Calculations on the reactant complex of the gas-phase ligand exchange CoCl2 + SiH2I2 → CoClI + SiH2ClI (quartet) with PW6B95-D3(BJ)//ωB97X-D3(BJ) (remark: not checked against measurements) yield an enthalpy at 298 K relative to the separated reactants of -59.3 kJ/mol.
With HISS, we obtain for near-interface V_Ga, fully strained (pseudomorphic) Al$_{0.5}$Ga$_{0.5}$N on GaN(0001) (1.0 Å into the Al0.5Ga0.5N from interface 2, the N face, (000-1), of GaN against Al0.5Ga0.5N, at a site bonded to 4 N) (remark: one site in one model; a broken-symmetry spin state; the same calculation in HSE06 missed its lab check) an effective correlation energy U (charge 0) of 0.21 eV.